Within r²SCAN+D3(BJ), HfSnPtTe6 [P3m1] is found to have an average volume per atom of 29.4 Å^3/atom. Rh4NiAg5 [P3m1] was studied in PET-OMat-S (machine-learned potential), where its E_form equals 0.17 eV atom⁻¹. Ni2HfGe2 [I4/mmm] was studied in MS0, where its DOS near EF (about ±0.2 eV) equals 0.499 states/eV per atom. Hf4NbWSe6Te6 [P1] was studied in PBEsol+DMFT, where its largest screened d-shell local moment in the paramagnetic phase equals 0.183 μ_B, its largest instantaneous d-shell magnetic moment equals 1.702 μ_B and its QP mass enhancement equals 1.030. Within PBEsol+DMFT, FeCoRuGe [R3m] is found to have a calculated energy band gap of 0.00 eV. Within DFT (PBEsol), TaRhNi4 [F-43m] is found to have an average volume per atom of 11.8 Å^3/atom. C7H5As [Pc] was studied in TASK, where its CBM effective mass equals 2.90 m_0. Within MEAM (force field), FeCo2Ni2 [R3m] is found to have a Hill shear modulus of 82.94 GPa, a Hill-averaged Young's modulus of 219.8 GPa, an elastic stiffness c11 of 330.6 GPa, an elastic stiffness c12 of 146.7 GPa, an elastic stiffness c13 of 143.5 GPa and an elastic stiffness c33 of 352.5 GPa. Within LAK, ScIn5B2N8 [P3m1] is found to have a calculated energy band gap of 0.60 eV. Ba4FeRe2O12 [C2/m] was studied in DFT (r2SCAN), where its calculated Eg sampled on the k-grid (possibly larger than the full-zone gap, set to 0 when less than 0.1 eV) equals 0.00 eV. TaPt [Pm-3m] was studied in r²SCAN+rVV10, where its average volume per atom equals 16.8 Å^3/atom. Within MACE-MPA-0 (machine-learned potential), MgIn2SiO6 [R-3] is found to have a bulk modulus K of 150 GPa. Within SevenNet-0 (machine-learned potential), HfSn2 [Cmcm] is found to have an E_form of -0.21 eV atom⁻¹. Within DFT (r2SCAN), YInOSe2 [P4/nmm] is found to have an elastic stiffness c33 of 123.2 GPa, an elastic stiffness c44 of 23.44 GPa, a Poisson's ratio νH in the Hill approximation of 0.302, a polycrystalline longitudinal sound velocity of 4.597 km s⁻¹, a polycrystalline shear wave velocity of 2.446 km s⁻¹ and an elastic Debye temperature θD of 293.8 K. Within DFT (PBEsol), ordered ScAs0.5Sb0.5 [R-3m] is found to have a DOS near EF (about ±0.4 eV) of 0.218 states/eV per atom and a relative energy vs. P4/mmm ordering of -51.01 meV/atom. gallium antimonate (GaSbO4) [Pnc2] was studied in DFT (LDA) (remark: doubtful), where its reciprocal of the direction-averaged inverse hole effective mass equals 2.549 m_0. Within DFT (r2SCAN), Ca2MgAg4Al3 [P-4m2] is found to have an E_form of -0.24 eV atom⁻¹. Within hybrid DFT (HSE06), Ba3CaAg4Se2Te2F4 [I4mm] (biaxially strained by +2.4% in the (001) plane, cell otherwise fixed) is found to have a mean nearest-neighbour (NN) spacing of 2.656 angstrom, a minimum first-shell coordination distance d_min of Ag of 2.796 angstrom and a maximum first-shell Ag–neighbour separation r_max of 3.250 angstrom. NiAg8In5 [Amm2] (-1.5% biaxial strain in the (001) plane) was studied in PET-OMAD-S (machine-learned potential), where its E_strained − E_unstrained equals 3.028 meV/atom and its mean in-plane stress σ∥ (positive = tensile) equals -1.911 GPa. ScCu7O12 [Im-3] (+3% equibiaxial strain in (110)) was studied in DFT (PBEsol), where its DOS near EF (about ±0.4 eV) equals 0.471 states/eV per atom, its E_strained − E_unstrained equals 13.40 meV/atom and its mean in-plane stress σ∥ (positive = tensile) equals 7.903 GPa. Cs4CdZnGe2 [C2/m] (-3% equibiaxial strain in (001)) was studied in DFT (PBEsol), where its average volume per atom equals 37.0 Å^3/atom. SrLa2TaO6 [R-3] was studied in SevenNet-l3i5 (machine-learned potential) (remark: without LO-TO splitting), where its highest Γ-point phonon frequency equals 578 cm⁻¹. Within r²SCAN0, FePb2C6P6 [P-3] is found to have a calculated minimum vertical band gap of 2.605 eV. Hf2VAl [P4/mmm] (in the Hf2VIn lattice) was studied in DFT (PBEsol), where its DOS near EF (about ±0.2 eV) equals 1.152 states/eV per atom, its ⟨vF⟩ equals 2.728 10⁵ m/s, its spin polarization P close to the Fermi level equals -13.75 % and its max. atomic spin moment ms equals 0.242 μ_B.